First-principles data

a free-standing (001) film of 6 cation layers cut from tetragonal (P42/nmc) HfO2, indexed on a 3.6 × 3.6 × 5.2 Å cell, with 2 × (O added as a peroxide) on each face per 25 Å² cell | one-shot HSE06 on r2SCAN+rVV10 orbitals and geometries (remark: this method missed its lab check; it may have no barrier to the lower form; only metastable; the k-mesh can miss a band edge) | ionisation energy from the bulk band edge (face with the higher vacuum level) 10.12 eV | ionisation potential from the bulk valence band maximum at the lower-vacuum-level face 8.59 eV
a free-standing (100) film of 2 cation layers cut from cubic (Fm-3m) ZrO2, bare, held to its symmetry | r2SCAN+rVV10 (remark: the same calculation in HSE06 missed its lab check; keeps its phase only while its symmetry is held; the k-mesh can miss a band edge) | E_vac − E_VBM(bulk) averaged over both surfaces 8.44 eV